Simulation summary

At the r²SCAN+rVV10 level, La5 Sn1 Te4 [I4/m] shows a calculated energy gap including spin-orbit interaction of 0.00 eV.
At the DFT-r2SCAN level, Cu1 Na1 O3 Sn1 [Pnma] shows a ΔEf of -1.49 eV/atom.
According to DFT-r2SCAN, Al2 Cu4 Ti1 Zn1 [P4/mmm] has a minimum Cu–Al interatomic distance of 2.55 Å, a minimum Cu–Zn interatomic distance of 2.55 Å and a minimum Ti–Cu interatomic distance of 2.63 Å.
At the DFT-HSE06 level, F6 Mo1 Na3 [P21/c] shows a calculated minimum direct band gap of 4.47 eV.